DFT results

Ge(100)-(2×1) with one SH and one H per dimer, all SH on the same side of the dimer row, reaction S-H* + InMe3 → S-InMe2* + CH4 (first ligand exchange), periodic surface cell, 1.28 nm²; r2SCAN+rVV10; change in activation energy on including ZPE, with the adsorbed state as the initial state: -0.06 eV; ΔE_ZPE of the TS with respect to the separated reactants: 0.00 eV; ZPE correction to the adsorption energy of the unreacted adsorbed state: 0.05 eV; difference in zero-point energy between the separated products and the separated reactants (products minus reactants): 0.11 eV
α-cristobalite SiO2(101) with 4.9 single silanols per nm², reaction O-BMe2* + O3 → O-BMe(OOOMe)* (oxidant's insertion; following O-H* + BMe3 → O-BMe2* + CH4; the grafted B is bonded to one O of the surface), 1.63 nm² cell; r2SCAN+rVV10 (remark: other bonds change too); change in activation energy on including ZPE, with the adsorbed state as the initial state: 0.00 eV; ΔE_ZPE of the TS with respect to the separated reactants: 0.02 eV; ZPE correction to the reaction energy, separated reactants → product: 0.18 eV
α-phase Al2O3(0001) surface after hydroxylation, with an areal density of bridging OH of 15.3 nm⁻², reaction O-WCl4* + H2O → O-WCl3(OH)* + HCl (co-reactant's ligand exchange; following O-H* + WCl5 → O-WCl4* + HCl; the grafted W is bonded to one O of the surface), periodic surface cell, 1.37 nm²; r2SCAN+rVV10; change in activation energy on including ZPE, with the adsorbed state as the initial state: -0.05 eV; ΔE_ZPE of the TS with respect to the separated reactants: 0.06 eV; ZPE correction to the adsorption energy of the unreacted adsorbed state: 0.11 eV; difference in zero-point energy between the separated products and the separated reactants (products minus reactants): -0.05 eV
hydroxylated monoclinic-phase ZrO2 (001), bridging OH site density 7.5 per nm², reaction O-Hf(C5H5)(NMe2)2* + H2O → O-Hf(C5H5)(NMe2)(OH)* + HNMe2 (co-reactant's ligand exchange; following O-H* + HfCp(NMe2)3 → O-Hf(C5H5)(NMe2)2* + HNMe2; the grafted Hf is bonded to two O and one OH of the surface), periodic surface cell, 1.07 nm²; r2SCAN+rVV10 (remark: the saddle may be that of another motion); change in activation energy on including ZPE, with the adsorbed state as the initial state: -0.04 eV; ΔE_ZPE of the TS with respect to the separated reactants: 0.07 eV